compound, case, method, ⁶⁷Zn electric quadrupole coupling e²qQ/h [MHz], site spin magnetisation (Voronoi-cell integration) [electrons]
wurtzite aluminum nitride, "substitutional Zn impurity at the Al site next to a N vacancy (Zn_Al–V_N), charge +1, spin 1/2, about Cs symmetry, nucleus: Zn with 3 N at 1.95 to 1.97 Å, part of the defect, 3.38 Å from the atom with the most spin", r2SCAN on HSE06 geometries, 60.4, 0.120